Computed values

Fe2Ru3CoAl6 [Amm2] was studied in r2SCAN+rVV10 (remark: doubtful: it includes the strain energy of another functional's geometry), where its ΔE_mix vs. Cmmm Fe₅CoAl₆ and Cmmm Ru₅CoAl₆ equals -25.72 meV atom⁻¹.